Computed values

ordered Zr0.125Ti0.875Si (space group Pmmm); LDA (remark: doubtful: it includes the strain energy of another functional's geometry); E_f: -0.61 eV per atom